DFT results

Compound	Space group	Theory	Remark	Result
Pt₅Te₈	P3̄m1, no. 164	r2SCAN+rVV10	-	density 10.23 g/cm³; energy above competing phases 96 meV/atom; cohesive energy 4.22 eV/atom; states at Fermi level 0.51 per eV per atom
Sc2Se	Pnma	r²SCAN	the magnetic order is undecided	largest atomic moment 0.09 μB; magnetisation 0.05 T; size of the spin polarisation at Fermi level 13 %; lead of parallel spins over the best other order 0.0 meV per magnetic atom
FeY₂SbO₇(010)	Imma, no. 74	r2SCAN+U	-	adsorption energy of NH3 on a metal or metalloid ion -1.09 eV
Bi2CoIrSe2	P212121	r2SCAN+rVV10	-	volume 20 Å³/atom
YLuCaO₄	Pnma, no. 62	HSE	-	calculated band gap 5.1 eV
Pd3Te	Cmcm	r²SCAN	-	formation energy -0.2 eV/atom
W₂Ta(011̄1)	P3̄m1, no. 164	r²SCAN	-	work function 4.8 eV
Ru₄Ta₄HfMg₅Na₂	P4mm, no. 99	GGA-PBEsol	-	density 7.87 g/cm³; energy above competing phases 24 meV/atom; states at Fermi level 0.43 per eV per atom